Computed values

formula & case & functional & remark & result \\
\hline
oxygen vacancy with incorporated nitrogen near the interface between amorphous HfO$_2$ and the amorphous In$_3$GaZn$_2$O$_8$ beneath it & 0.1 Å into the a-HfO$_2$ from interface 1 & HISS & one site in one model; includes a wider rearrangement of the stack; the same calculation in HSE06 missed its lab check & (+5/+4) charge transition level above the a-In$_3$GaZn$_2$O$_8$ VBM 1.78 eV; (+5/+1) charge transition level above the a-In$_3$GaZn$_2$O$_8$ VBM 2.01 eV \\
extra O atom at an interstitial site near the amorphous Al$_2$O$_3$/amorphous In$_3$GaZn$_2$O$_8$ interface & 2.4 Å into the amorphous In$_3$GaZn$_2$O$_8$ layer from interface #1, charge-+2 geometry bonded to 2 Ga + 1 O, charge--2 geometry bonded to 2 Ga + 1 Zn & TASK & one site in one model; a metastable level in HSE06; the glass itself may hold the carrier; not converged with the cell's size; its depth differs with its charge; the same calculation in HSE06 missed its lab check & (-1/-2) charge transition level above the a-In$_3$GaZn$_2$O$_8$ VBM 0.07 eV \\